Computed values

crystal, symmetry, case, method, remark, result
NiAu4Cu3Sn4, Pmmm, "neutral Sn interstitial, 24-atom cell", hybrid DFT (HSE06), -, "near-Fermi-level density of states (DOS, window half-width ≈ 0.4 eV) 0.295 states/eV per atom"
BaOsTeO6, P312, "neutral Ne interstitial, 27-atom cell, from the pure elements", DFT-PBEsol, -, E_f 0.71 eV
MnGaSn, "I4/mmm, #139", -, PET-OMat-S (machine-learned potential), -, GH 42.76 GPa; modulus of elasticity (Hill average) 103.0 GPa; C11 95.49 GPa; C12 50.12 GPa; C13 19.71 GPa; C33 155.5 GPa
Ti2MnIn, "P4/mmm, #123", -, MACE-MPA-0 (machine-learned potential), doubtful: it relaxed to a cell whose proportions differ from the given one's by over 8%, bulk modulus K 102 GPa
SiGe, P-6m2, "neutral Ge vacancy (site 2 of 3), 36-atom cell", TM, "doubtful: the moment doesn't fit the electron count, so bands are partly filled on this k-mesh", total magnetic moment per cell 0.750 μ_B; max. atomic spin moment ms 0.147 μ_B
HfTi2NbN4, "P4mm, #99", "point defect Cr_Ti (site 1 of 2), 1-in-8 replacement", DFT (r2SCAN), -, "near-Fermi-level density of states (DOS, window half-width ≈ 0.4 eV) 0.415 states/eV per atom; spin polarization near the Fermi level 2.73 %; max. atomic spin moment ms 2.542 μ_B"
MgIrZn2, "I4/mmm, #139", "point defect Rh_Ir, 1-in-9 replacement", hybrid DFT (HSE06), -, "near-Fermi-level density of states (DOS, window half-width ≈ 0.4 eV) 0.290 states/eV per atom"
chromium gallium carbide, "R-3m, #166", -, DFT (r2SCAN), doubtful: it includes the strain energy of another functional's geometry, E_f 0.01 eV/atom
In3AlSbAs3, Amm2, -, LAK, doubtful: it includes the strain energy of another functional's geometry, E_f -0.40 eV/atom
Cr3Mn3O8, "C2/m, #12", "point defect V_Mn[0] (4-fold site), vs. pure elements, 28 atoms/cell", vdW-DF-C09, not the ground state; doubtful: it includes the strain energy of another functional's geometry, E_f 1.21 eV
CuIn5 (100), "I4/mcm, #140", 10.4 Å thick film, GAM, doubtful: it includes the strain energy of another functional's geometry, surface energy γ 0.41 J m-2
KAuSe (010), "Cmcm, #63", 8.1 Å thick film, hybrid DFT (HSE06), -, computed Eg^dir 2.916 eV
WMoTe4, Pmn21, -, rev-vdW-DF2, -, E_f -0.16 eV/atom
MnCO3, P2/c, "(010) surface, 14.3 Å film", MS-B86bl, not the ground state, net magnetic moment μ 1.00 Bohr magnetons per atom
La2Ru2Ir2AsP3, C2, -, OFR2, doubtful: it includes the strain energy of another functional's geometry, E_f -0.99 eV/atom
ordered Mg0.5Hg0.25Zn0.25S (100), "I-42m, #121", 14.2 Å thick film, DFT (r2SCAN), -, electron affinity χ 4.01 eV